DFT results

Crystal & Space group & Case & Theory & Remark & Result \\
\hline
clean α-Al2O3(0001) & - & F atom (bonded to Al of the surface; 2.3 Å above the adsorbate-free surface's top heavy atom) of reacted WF6 (split into F4W (on Al and O) and 2 × F (on Al)), 0.73 nm⁻² coverage & r²SCAN ΔSCF on r²SCAN+rVV10 geometries & its lab check passed, but had no case like this; other products may be lower & binding energy Eb of the fluorine 1s level with respect to the vacuum level of the surface without adsorbates (calibrated to one measured line) 689.37 eV \\
bare Mo(110) surface & - & band of the up-and-down vibration of H bonded to three Mo (mixed with the in-plane vibration of H bonded to three Mo; 2 modes per cell) at the reacting site after the step H2 → H* + H* (H2 dissociates at a bond to H), in-plane cell area of 1.1 nm² & r²SCAN+rVV10 & such values missed their lab check in r2SCAN+rVV10; the product may have lower forms & position of the band's lowest-lying mode in the harmonic approximation 1174 cm⁻¹; harmonic wavenumber of the highest mode in the band 1181 cm⁻¹ \\
Zn segregated at the Σ5 (210)[001] symmetric tilt grain boundary in fcc Rh & - & solute coverage of one atom per 0.81 nm² & PBEsol & the same calculation in r2SCAN missed its lab check & E_seg at the most favorable segregation site, relative to a substitutional site in bulk Rh (negative if bound) -0.32 eV \\
neutral hydrolysis of the Si-N bond in the silicon oxynitride cluster model Si(NHSiH3)(OSiH3)(OH)-NHSiH3 in water & - & competing associative path, not the lowest found, 3 extra explicit waters, pure water & ωB97M-V/SMD//B3LYP-D4 & this method missed its lab check; ωB97M-V's Si-N barriers are far below those from measured etch rates & free energy of activation ΔG_act (25 °C, max. rise from reactants or any prior minimum) 86.7 kJ/mol \\
rutile cell of 8 TiO2 formula units with 2 Ti replaced with Sc and 1 O atom removed & - & most stable configuration found, (001)-oriented film, 0% in-plane biaxial strain, Imm2 symmetry, axes of the ideal rutile cell (a ≤ b), monodomain at 0 K and fixed strain & LDA & the same calculation in r2SCAN+rVV10 missed its lab check; undoped rutile TiO2 comes out much too soft & large-signal out-of-plane permittivity over ±1 MV/cm 38.8; P_ind normal to the film (E = 1 MV/cm) 3.35 μC cm⁻²; capacitive energy density at 1 MV/cm (E ⊥ film plane) 1.67 J/cm³ \\
4H-SiC & P63mc & B on C's site next to interstitial C, 4H polytype, charge 0, spin 1/2, on the quasi-cubic site of C, about Cs symmetry, nucleus: C with 4 Si at 1.85 to 1.89 Å, 2.8 Å from the atom with the most spin, mean of 2 alike & HSE06 & this charge is never the stable one & A(¹³C) principal value (smallest in magnitude) 16.9 MHz; A(¹³C) principal value (second largest in magnitude) 17.1 MHz; largest-magnitude principal component of the carbon-13 HFC tensor 22.4 MHz; core spin-polarisation contribution to the ¹³C Fermi contact term -1.18 MHz \\
amorphous In-Ga oxide (In:Ga = 1:1) & - & In atom (with a share of the trapped electrons; neighbours O at 2.11, 2.17, 2.17, 2.37 and 2.41 Å; nearest metal In at 2.70 Å; 3.04 Å from the defect) at interstitial H (charge -1; as a hydroxyl; nearest metals In at 2.6 Å, In at 2.7 Å, Ga at 2.8 Å, In at 2.8 Å and In at 3.0 Å) & LAK on r²SCAN geometries & such values missed their lab check, which had only other elements; a learned potential made the glass; the structure isn't a minimum in HSE06; metals trap two of the electrons, and in HSE06 such forms are almost never as stable as charge +1; includes a lasting rearrangement of the glass; the sign means little, as η is near 1 & indium-115 quadrupolar coupling C_Q 158 MHz; quadrupole asymmetry parameter η 0.99 \\
ClF3/RuAl(110) adsorption system with a bare substrate & - & coverage 1.00 per nm², reacted: split into Cl (on Al and Ru), F (on Al and Ru) and 2 × F (on Al), 3 Cl-F bonds opened & r²SCAN+rVV10 & - & shortest adsorbate–surface Cl–Ru distance 2.53 Å; shortest adsorbate–surface F–Ru distance 2.43 Å; shortest adsorbate–surface Cl–Al distance 2.33 Å; shortest adsorbate–surface F–Al distance 1.75 Å \\